Simulation summary

With PBEsol, we obtain for TiIr₂Ga [#225] a density of electronic states g(E) within roughly 0.2 eV on either side of the Fermi level of 1.323 states/eV per atom and a ⟨vF⟩ of 1.827 10⁵ m/s.

Calculations on ZrSn2S3Se3 [P3m1] (+0.75% uniaxial strain along [11-20]) with r2SCAN+D3(BJ) yield an atomic volume of 24.5 Å³/atom.

Calculations on Mg3Cu4Al [P4/mmm] with PBEsol (remark: without LO-TO splitting) yield an ω_max(Γ) of 288 cm⁻¹.

Calculations on AgH₂N [#113] with r2SCAN+rVV10 (remark: doubtful: the gap is so narrow that the bands may be inverted) yield a hole eff. mass (directional harmonic avg.) of 2.034 m₀.